| Crystal | Space group | Method | Result | expt. |
|---|---|---|---|---|
| YFeO3 | P63/mmc | hybrid DFT (HSE06) | calculated Eg (direct) 3.09 eV | YFeO3 (Pnma): band gap 2.6 eV (n-type) |
| Rb2KScBr6 | P21/c | hybrid DFT (HSE06) | calculated Eg (direct) 4.89 eV; calculated Eg^SOC 4.75 eV | - |
| K2RuCl4F2 | C2/m | hybrid DFT (HSE06) | calculated Eg (direct) 2.41 eV | - |
| TaCr3Ag2S8 | P1 | hybrid DFT (HSE06) | calculated Eg (direct) 1.54 eV; calculated Eg^SOC 1.47 eV | - |